First-principles data

alpha-cristobalite SiO2 (101) surface carrying 4.9 × 10¹⁴ single silanols/cm², band of the Si-O stretch of OH bonded to Si (mixed with the bend of OH bonded to Si; motion of the slab's own bonds; one mode per cell) at the reacting site before the step Hf-O-H* + Zr(NMe2)4 → Hf-O-Zr(NMe2)3* + HNMe2 (earlier: HfCl4 binds at O-H and loses Cl as HCl, then H2O replaces the grafted group's Cl with OH, releasing HCl (three times)), 1.6 nm² cell
functional: r2SCAN+rVV10
remark: such values missed their lab check in r2SCAN+rVV10
harmonic wavenumber: 934 cm-1

amorphous InGaZnO4 with 6.9 OH/nm², band of the bend of OH bonded to Ga and W (mixed with the W-F stretch of F bonded to W; the lower in wavenumber of 2 such; one mode per cell) at the reacting site after the step O-H* + WF6 → O-WF5* + HF, 1.2 nm² cell
functional: rev-vdW-DF2
remark: such values missed their lab check in r2SCAN+rVV10; one small patch, and a learned potential made the glass; the product may have lower forms
harmonic wavenumber: 662 cm-1

clean W(110), band of the bend of CH bonded to two C and Ru (mixed with the C-C stretch of CH bonded to two C and Ru; the 4th highest in wavenumber of 6 such; 2 modes per cell) at the reacting site after the step RuCp2 → Ru(C5H5)* + C5H5*, 1.1 nm² cell
functional: r2SCAN+rVV10
remark: such values missed their lab check in r2SCAN+rVV10; the product may have lower forms
harmonic wavenumber (intensity-weighted mean): 1020 cm-1
harmonic wavenumber with D in place of H: 779 cm-1

wurtzite GaN (P63mc), Ca on Ga's site next to interstitial Be, charge +1, C1 but nearly Cs symmetry, local vibrational mode: the 5th highest of 9 found about its light atoms, in a phonon gap
functional: r²SCAN
remark: its lab check passed, but had no case like this; further local modes may be missing
harmonic wavenumber: 513 cm-1

Si(110) covered with hydrogen except at the reacting site, band of the Si-H stretch of SiH bonded to three Si (2 modes per cell) beside the reacting site before the step SiH2Cl2(g) → SiH2Cl* + Cl* (at two bonded surface atoms (bare Si and bare Si)), 1.3 nm² cell
functional: rev-vdW-DF2
harmonic wavenumber (intensity-weighted mean): 2069 cm-1

clean Ir(111), band of the C-C stretch of CH bonded to two C and Ru (mixed with the bend of CH bonded to two C and Ru; the lower in wavenumber of 2 such; 5 modes per cell) at the reacting site after the step Ru(EtCp)2 → C14H17Ru* + H* (Ru(EtCp)2 dissociates at a C-H bond of an ethyl's CH3), 1.0 nm² cell
functional: r2SCAN+rVV10
remark: such values missed their lab check in r2SCAN+rVV10; the product may have lower forms
harmonic wavenumber (intensity-weighted mean): 1393 cm-1
harmonic wavenumber with D in place of H: 1328 cm-1

alpha-Al2O3, (C_Al + Ca_Al) complex, charge -3, C1 symmetry, local vibrational mode: the only one found about its light atoms
functional: RPBE at r2SCAN's lattice
remark: its lab check passed, but had no case like this
harmonic wavenumber: 1046 cm-1

zinc-blende AlAs (F-43m), C on As's site next to interstitial H, charge 0, C3v symmetry, local vibrational mode: the 2nd highest of 9, 2-fold degenerate
functional: PBEsol at r2SCAN's lattice
harmonic wavenumber (64-site cell, one k-point): 677 cm-1